Calculated properties

[TASK] near-interfacial O_i defect in the a-HfO₂/single-layer WSe₂ heterostructure, 0.1 Å into the monolayer WSe2 from interface 1, bonded to 1 Hf + 1 Se at charge 0, bonded to 3 Hf at charge -2 (remark: one site in one model; shallow levels aren't counted; the defect moves or rebonds away from this site; its depth differs with its charge): most stable charge state from VBM to CBM of ML WSe₂ = -2 e